Simulation summary

When NbTiSe3Te (P3m1) (-1.5% biaxial strain in the (0001) plane) is calculated with r2SCAN+rVV10, the cell parameter a is 3.483 angstrom, the cell length c is 13.02 angstrom, the theoretical density is 6.137 g cm⁻³, the average nearest-neighbour interatomic distance is 2.609 angstrom, the min. Nb–1NN distance is 2.576 angstrom and the maximum distance from Nb to its first-shell neighbors is 2.793 angstrom.

When InPS$_4$ (I$\bar{4}$, no. 82) is calculated with AM05, the conduction-band effective mass is 0.41 m_e.

When NaHgAs$_3$O$_6$ (R3, no. 146) is calculated with DFT-PBEsol, the static k value is 12.4.

When ordered Ge$_{0.125}$Si$_{0.875}$ (Pm, no. 6) is calculated with GFN1-xTB (tight binding), the bulk modulus is 82 GPa.

When 1T-HfS2 (P-3m1) (-2% biaxial strain in the (0001) plane) is calculated with HSE06@PBE, the calculated direct gap E$_g$,dir is 2.669 eV.

We ran DFT-PBEsol on SnZnO2 (P3m1) and found that its E$_f$ is -1.19 eV/atom.

We ran DFT (LDA) on TiAs (titanium arsenide) (Fm$\bar{3}$m, no. 225) and found that its N(E) within ~0.2 eV of E$_F$ is 0.726 states/eV per atom, its average v$_F$ is 4.573 10⁵ m/s, its G$_{Hill}$ is 73.08 GPa, its modulus of elasticity (Hill average) is 186.1 GPa, its C$_{11}$ is 330.9 GPa and its C$_{12}$ is 39.58 GPa.

When a sheet of TaSnSe4 is calculated with DFT-PBEsol, the N(E) within ~0.2 eV of E$_F$ is 0.420 states/eV per atom.

We ran DFT-PBEsol on MgZn$_5$S$_3$Se$_3$ (Pm, no. 6) and found that its mean Zn-site bond distance (CN = 4) is 2.388 angstrom.

When ordered Ta$_{0.25}$Nb$_{0.75}$Co$_2$ (P3m1, no. 156) (in the ferromagnetic phase) is calculated with DFT (LDA) (remark: doubtful), the magnetization M is 0.00 μ_B/atom.

We ran PBE+D3(BJ) on Ti2Se3Te (P-3m1) (on the lattice of Hf2Se3Te) (remark: doubtful) and found that its N(E) within ~0.4 eV of E$_F$ is 0.419 states/eV per atom.

We ran DFT-PBE on TiPtSi (F$\bar{4}$3m, no. 216) and found that its theoretical density is 8.784 g cm⁻³, its average nearest-neighbour interatomic distance is 2.553 angstrom, its cell parameter a is 5.896 angstrom and its mean Si-site bond distance (CN = 4) is 2.553 angstrom.

When ordered ScGa$_{0.5}$Al$_{0.5}$O$_3$ (R3, no. 146) (10 GPa) is calculated with SCAN (remark: doubtful), the hole conductivity effective mass (directional harmonic mean) is 1.138 m_e.

When AlB5As6 (P-6m2) is calculated with PBE+D3(BJ), the E$_f$ is 0.66 eV/atom.

When ordered Sr$_{0.5}$Ca$_{0.5}$ZrO$_3$ (I$\bar{4}$2m, no. 121) (uniaxial [001] strain of +2%) is calculated with rigid-ion Morse (force field), the E$_{strain}$ is 6.543 meV per atom and the stress along the uniaxial loading direction (positive for tension) is 7.385 GPa.

When Pb$_3$Cd$_2$S$_4$Se (R3m, no. 160) is calculated with DFT-PBEsol, the conduction-band effective mass is 0.16 m_e.

When HfW2N3 (P-3m1) is calculated with DFT-PBEsol, the N(E) within ~0.2 eV of E$_F$ is 0.414 states/eV per atom.

We ran DFT-PBE on Li$_2$AgAl$_3$O$_6$ (C2/m, no. 12) and found that its conduction-band effective mass is 0.45 m_e.

When Na2CO3 (C2/m) is calculated with HSE06@PBE, the calculated bandgap energy is 5.91 eV.

When Li3MnZn2Ge2 (P-3m1) is calculated with DFT-PBE, the magnetization M is 0.00 μ_B/atom.

When InGaAlAs$_3$ (Imm2, no. 44) is calculated with DFT-PBEsol, the calculated direct gap E$_g$,dir is 0.450 eV.

When ordered Ga$_{0.5}$Al$_{0.5}$As$_{0.5}$Sb$_{0.5}$ (P3m1, no. 156) is calculated with rVV10, the E$_f$ is -0.21 eV/atom.

We ran DFT-PBE on ordered ZnS$_{0.4}$Se$_{0.4}$Te$_{0.2}$ (I$\bar{4}$m2, no. 119) and found that its mean atomic volume is 23.3 Å3/atom.

We ran r2SCAN+D3(BJ) on ordered Ta$_{0.25}$Nb$_{0.75}$S$_{1.75}$Te$_{0.25}$ (Cm, no. 8) and found that its mean Nb-site bond distance (CN = 6) is 2.529 angstrom.